First-principles data

* amorphous HfO2 surface bearing 6.7 OH groups per nm², reaction [C6H5S]* + HfCp(NMe2)3 → NMe2* + [C6H5S]Hf(C5H5)(NMe2)2 (HfCp(NMe2)3 = (cyclopentadienyl)tris(dimethylamido)hafnium) at a full inhibitor layer of benzenethiol (bound by PhSH + OH* → C6H5S* + H2O; 4.2 per nm²), at a gas pressure of 10 Pa, in a 1.19 nm² simulation cell: transition-state theory on optB88-vdW//r2SCAN+rVV10 (remark: not checked against measurements; a higher saddle may lie on the way; from a constrained structure, not a true saddle; one patch of a glass that a learned potential made; with estimated vibrations) log10 k_fwd (k_fwd in s⁻¹, adsorbed reactant) at 250 °C -25.9
* amorphous Al2O3 with 7.2 OH per nm², reaction O-H* + Hf(NMe2)4 → O-Hf(NMe2)3* + HNMe2 (Hf(NMe2)4 = tetrakis(dimethylamido)hafnium) at a full inhibitor layer of aniline (bound by aniline + OH* → C6H6N* + H2O; 4.5 per nm²), 1.11 nm² cell, gas at 10 Pa: transition-state theory on optB88-vdW//r2SCAN+rVV10 (remark: not checked against measurements; from a constrained structure, not a true saddle; one patch of a glass that a learned potential made; the slab has a lower form; with estimated vibrations) log10 k_fwd (k_fwd in s⁻¹, adsorbed reactant) at 250 °C -90.4
* methylated a-SiO2 (SiOCH model, 2.8 Si-CH3/nm², 1.4 OH/nm²) after the reaction O-H* + MoOF4 → O-MoOF3* + HF, reaction MoOF3* + H2 → MoHF3(OH)*, at a gas pressure of 10 Pa, in a 1.45 nm² simulation cell: transition-state theory on HSE06-D3(BJ)//r2SCAN+rVV10 (remark: not checked against measurements; one patch of a glass that a learned potential made; the adsorbed and transition states count from slightly different forms of the surface; the reference surface relaxed to a lower form; the slab may have a lower form; with estimated vibrations) log10 k_fwd (k_fwd in s⁻¹, adsorbed reactant) at 250 °C -10.1
* a-Si3N4 with 4.3 NH2/nm² and 4.3 NH/nm², reaction Mo(CO)6 → MoC6O6(NH2)* (in which the surface's Si-N bond parts, with what it took from the surface in brackets) at a full inhibitor layer of butylamine (bound by BuNH2 → C4H11N*; 1.7 per nm²), less one molecule per cell,, at a gas pressure of 10 Pa, in a 1.16 nm² simulation cell: transition-state theory on rev-vdW-DF2//r2SCAN+rVV10 (remark: not checked against measurements; its edge-sharing tetrahedra may be unusually reactive; one patch of a glass that a learned potential made; the slab has a lower form; with estimated vibrations) log10 k_fwd (k_fwd in s⁻¹, adsorbed reactant) at 250 °C 0.1
* bare W(110) surface, reaction AlMe2(OiPr) → AlMe(OiPr)* + Me* (AlMe2(OiPr) = isopropoxodimethylaluminium) at a full inhibitor layer of acetylacetone (enol) (bound by Hacac → C5H7O2* + ½ H2; 2.7 per nm²), at a gas pressure of 10 Pa, in a 1.48 nm² simulation cell: transition-state theory on rev-vdW-DF2//r2SCAN+rVV10 (remark: not checked against measurements; from a constrained structure, not a true saddle; with estimated vibrations) log10 k_fwd (k_fwd in s⁻¹, adsorbed reactant) at 250 °C 0.4
* bare Ru(0001) surface, reaction Hf(OtBu)4 → Hf(OtBu)3* + OtBu* (Hf(OtBu)4 = tetrakis(tert-butoxo)hafnium) at a full inhibitor layer of ethanol (bound by EtOH → C2H5O* + ½ H2; 5.7 per nm²), less one molecule per cell,, at a gas pressure of 10 Pa, in a 1.57 nm² simulation cell: transition-state theory on optB88-vdW//r2SCAN+rVV10 (remark: not checked against measurements; from a constrained structure, not a true saddle; the inhibitors move aside, over an unknown barrier; with estimated vibrations) log10 k_fwd (k_fwd in s⁻¹, adsorbed reactant) at 250 °C -20.7